Calculated properties

Compound  Space group  Functional  Bulk modulus [GPa]
Tl3AsSe3  R3m  vdW-DF-cx  25